compound & space group & system & functional & result \\
\hline
ScTaC₂ & Pmmn & uniaxial strain ε = -1% along [100] & SevenNet-0 (machine-learned potential) & strain energy 1.139 meV per atom; uniaxial stress (tension positive) -3.041 GPa \\
Au₂CdSiS₂Se₂ & C2 & - & GGA-PBEsol & formation energy from the elements -0.3 eV/atom \\